Within sX-LDA, Sc3AsS3 in Cm is found to have a calculated smallest direct gap of 2.498 eV and a median energy of the optical transitions of 5.105 eV.

C4H20B4Cl2N2O6 in P-1 was studied in HSE06+D3, where its calculated smallest direct gap equals 5.460 eV.

C10H10Br4 in P2_1/c, no. 14 (P = 4 GPa) was studied in HSE06+D3(BJ), where its calculated smallest direct gap equals 3.706 eV.

BiN3W in R3c, no. 161 was studied in DFT-HSE06, where its calculated smallest direct gap equals 2.316 eV.